Computed values

amorphous HfO2 with 6.7 OH per nm², reaction O-[C3H9Si]* + GaMe3 → O-GaMe2* + [C3H9Si]Me (GaMe3 = trimethylgallium) at a full inhibitor layer of (dimethylamino)trimethylsilane (bound by SiMe3(NMe2) + H* → SiC3H9* + C2H7N; 2.5 per nm²), 1.19 nm² cell, gas at 10 Pa / transition-state theory on HSE06-D3(BJ)//r²SCAN+rVV10 (remark: not checked against measurements; one patch of a glass that a learned potential made; with estimated vibrations) / log k (base 10, k in s⁻¹) for the surface reaction from the adsorbed state at 250 °C -12.3
clean (111) surface of copper, reaction Ru(EtCp)2 → C14H17Ru* + H* (by C-H scission; Ru(EtCp)2 = bis(ethylcyclopentadienyl)ruthenium) at a full inhibitor layer of butylsilane (bound by SiH3(nBu) → SiC4H11* + ½ H2; 6.1 per nm²), 1.48 nm² periodic slab, gas held at 10 Pa / transition-state theory on optB88-vdW//r²SCAN+rVV10 (remark: not checked against measurements; a surface atom is drawn up, over an unknown barrier; from a constrained structure, not a true saddle; with estimated vibrations) / Arrhenius activation energy at 250 °C, relative to the adsorbed state 4.59 eV / log k (base 10, k in s⁻¹) for the surface reaction from the adsorbed state at 250 °C -30.4 / log10 of the reaction probability per impingement at T = 250 °C -43.1
bare Ru(0001), methoxo(methyl)bis(methylcyclopentadienyl)hafnium adsorbed, 1.01 nm² cell, gas at 10 Pa / transition-state theory on r²SCAN+rVV10 (remark: crowded by its periodic images; the adsorbed molecule has a nearly broken bond) / log10 of the equilibrium site occupancy (fraction of sites) by the intact molecule at 250 °C, neglecting reactions 0.0
OH-terminated amorphous SiO₂ (4.1 OH nm⁻²), reaction O-H* + MoCl5 → O-MoCl4* + HCl at a full inhibitor layer of (dimethylamino)dimethyl(3,3,3-trifluoropropyl)silane (bound by SiMe2(C2H4CF3)(NMe2) + H* → SiC5H10F3* + C2H7N; 2.1 per nm²), less one molecule per cell,, 1.45 nm² periodic slab, gas held at 10 Pa / transition-state theory on rev-vdW-DF2//r²SCAN+rVV10 (remark: not checked against measurements; one patch of a glass that a learned potential made; the slab has a lower form; with estimated vibrations) / log10 of the net rate per site in s⁻¹ at 250 °C, ignoring competing reactions -1.3 / log10 of the net rate per site in s⁻¹ at 400 °C, ignoring competing reactions -1.2 / log10 of the net rate per site in s⁻¹ at 550 °C, ignoring competing reactions -1.1
clean (110) surface of tungsten, reaction Ta(NtBu)(NMe2)3 → Ta(NtBu)(NMe2)2* + NMe2* (Ta(NtBu)(NMe2)3 = (tert-butylimido)tris(dimethylamido)tantalum) at a full inhibitor layer of aniline (bound by aniline → C6H6N* + ½ H2; 2.7 per nm²), less one molecule per cell,, slab cell with a surface area of 1.48 nm² / rev-vdW-DF2//r²SCAN+rVV10 (remark: not checked against measurements) / apparent barrier (transition state vs. separated reactants) 0.07 eV / transition-state destabilization by the inhibitor (positive if raised), inhibited minus uninhibited surface at their respective best sites 3.78 eV / reaction energy with the products still adsorbed, referenced to the separated reactants -0.71 eV
clean (100) surface of TiN, reaction [CH3O3S]* + Mo(CO)6 → [CH3O3S]Mo(CO)5* + CO at a full inhibitor layer of methanesulfonic acid (bound by MeSO3H → CH3SO3* + ½ H2; 5.6 per nm²), 1.78 nm² periodic slab, gas held at 10 Pa / transition-state theory on optB88-vdW//r²SCAN+rVV10 (remark: not checked against measurements; with estimated vibrations) / log10 of the net rate per site in s⁻¹ at 150 °C, ignoring competing reactions -13.6 / log10 of the net rate per site in s⁻¹ at 250 °C, ignoring competing reactions -11.4 / log10 of the net rate per site in s⁻¹ at 350 °C, ignoring competing reactions -9.9
clean (110) surface of molybdenum, reaction [C7H15F3NSi]* + MoCl5 → Cl* + [C7H15F3NSi]MoCl4* at a full inhibitor layer of (dimethylamino)dimethyl(3,3,3-trifluoropropyl)silane (bound by SiMe2(C2H4CF3)(NMe2) → SiC7H15NF3* + ½ H2; 2.0 per nm²), slab cell with a surface area of 1.54 nm² / rev-vdW-DF2//r²SCAN+rVV10 (remark: not checked against measurements; the top may be a constrained point on the way into the layer) / apparent barrier (transition state vs. separated reactants) -1.07 eV